Computed values

triclinic C6H15F4NS [P-1, no. 2]
functional: r2SCAN+rVV10
density of states effective mass for electrons: 11 m_0
effective density of states in the conduction band at 300 K: 8.6e+20 cm^-3
energy difference between the first and second conduction bands: 0.05 eV
valence-band hole effective mass: 18 m_0
density-of-states mass m_d* for holes: 13 m_0
300 K effective density of valence-band states N_V: 1.2e+21 cm^-3

perovskite HoCrO3
functional: r2SCAN+U
density of states effective mass for electrons: 3.9 m_0
effective density of states in the conduction band at 300 K: 1.9e+20 cm^-3
energy offset of the next same-spin conduction band: 0.00 eV
valence-band hole effective mass: 3.8 m_0
density-of-states mass m_d* for holes: 8.0 m_0
300 K effective density of valence-band states N_V: 5.7e+20 cm^-3

orthorhombic NaCaInBr4 [Imma, no. 74]
functional: r2SCAN+rVV10
density of states effective mass for electrons: 2.0 m_0
effective density of states in the conduction band at 300 K: 7e+19 cm^-3
energy difference between the first and second conduction bands: 0.12 eV
valence-band hole effective mass: 1.4 m_0
density-of-states mass m_d* for holes: 4.3 m_0
300 K effective density of valence-band states N_V: 2.2e+20 cm^-3

monoclinic Ba2TeSe5 [Cm, no. 8]
functional: r2SCAN+rVV10
density of states effective mass for electrons: 0.55 m_0
effective density of states in the conduction band at 300 K: 1e+19 cm^-3
energy difference between the first and second conduction bands: 0.20 eV
valence-band hole effective mass: 0.33 m_0
density-of-states mass m_d* for holes: 1.1 m_0
300 K effective density of valence-band states N_V: 3e+19 cm^-3

KTP-type RbSnO(AsO4)
functional: r2SCAN
density of states effective mass for electrons: 0.39 m_0
effective density of states in the conduction band at 300 K: 6.1e+18 cm^-3
energy difference between the first and second conduction bands: 0.86 eV
valence-band hole effective mass: 3.8 m_0
density-of-states mass m_d* for holes: 5.9 m_0
300 K effective density of valence-band states N_V: 3.6e+20 cm^-3

NaCaFe2Si4O12 [P1]
functional: r2SCAN+U
density of states effective mass for electrons: 26 m_0
effective density of states in the conduction band at 300 K: 3.4e+21 cm^-3
energy offset of the next same-spin conduction band: 0.09 eV
density-of-states mass m_d* for holes: 25 m_0
300 K effective density of valence-band states N_V: 3.1e+21 cm^-3
separation of the two highest valence bands in the VBM spin channel: 1.31 eV

Fr2CeAgCl6 [Fm-3m]
functional: r2SCAN+U
density of states effective mass for electrons: 11 m_0
effective density of states in the conduction band at 300 K: 9.2e+20 cm^-3
energy offset of the next same-spin conduction band: 0.00 eV
E_CBM(opposite spin) − E_CBM: 0.88 eV
density-of-states mass m_d* for holes: 24 m_0
300 K effective density of valence-band states N_V: 2.9e+21 cm^-3

monoclinic C5H8N4O4 [Cc, no. 9]
functional: r2SCAN+rVV10
density of states effective mass for electrons: 6.7 m_0
effective density of states in the conduction band at 300 K: 4.3e+20 cm^-3
energy difference between the first and second conduction bands: 0.10 eV
valence-band hole effective mass: 3.8 m_0
density-of-states mass m_d* for holes: 5.7 m_0
300 K effective density of valence-band states N_V: 3.4e+20 cm^-3

monoclinic Rb3HoTm2O6 [C2/m, no. 12]
functional: r2SCAN
density of states effective mass for electrons: 1.3 m_0
effective density of states in the conduction band at 300 K: 3.7e+19 cm^-3
energy difference between the first and second conduction bands: 0.95 eV
valence-band hole effective mass: 2.1 m_0
density-of-states mass m_d* for holes: 6.8 m_0
300 K effective density of valence-band states N_V: 4.4e+20 cm^-3

Ba3HfTi2O9 [P-3m1]
functional: r2SCAN
density of states effective mass for electrons: 2.7 m_0
effective density of states in the conduction band at 300 K: 1.1e+20 cm^-3
energy difference between the first and second conduction bands: 0.00 eV
valence-band hole effective mass: 2.1 m_0
density-of-states mass m_d* for holes: 6.2 m_0
300 K effective density of valence-band states N_V: 3.9e+20 cm^-3

C14H8Cu2N14 [P21/c]
functional: r2SCAN+rVV10
density of states effective mass for electrons: 15 m_0
effective density of states in the conduction band at 300 K: 1.5e+21 cm^-3
energy offset of the next same-spin conduction band: 0.00 eV
valence-band hole effective mass: 5.5 m_0
density-of-states mass m_d* for holes: 5.3 m_0
300 K effective density of valence-band states N_V: 3.1e+20 cm^-3

C12H16N2O2S [P-1]
functional: r2SCAN+rVV10
density of states effective mass for electrons: 4.4 m_0
effective density of states in the conduction band at 300 K: 2.3e+20 cm^-3
energy difference between the first and second conduction bands: 0.08 eV
valence-band hole effective mass: 3.4 m_0
density-of-states mass m_d* for holes: 6.0 m_0
300 K effective density of valence-band states N_V: 3.7e+20 cm^-3